V2S3 in P21/c
functional: r²SCAN
C46: 9.0 GPa

HfTaMo6 in Amm2
functional: r²SCAN
calculated E_gap with SO coupling: 0.00 eV